compound & system & method & remark & log10 k$_{fwd}$ (s⁻¹) at 200 °C & log10 k$_{fwd}$ (s⁻¹) at 300 °C & log10 k$_{fwd}$ (s⁻¹) at 400 °C & reactive sticking coefficient at 300 °C (log10) \\
\hline
reaction MoO2(acac)2* → MoO2(CH3C(O)CHC(CH2)O)(acac)* + H* on Mo(321) precovered with 5.4 Si per nm² & 1.67 nm² cell, acac: acetylacetonate & harmonic transition-state theory on r2SCAN+rVV10//rev-vdW-DF2 & the same calculation in rev-vdW-DF2 missed its lab check on clean surfaces' barriers; may be too fast, as any rise to the separated fragments isn't counted & 8.8 & 9.4 & 9.8 & 0.0 \\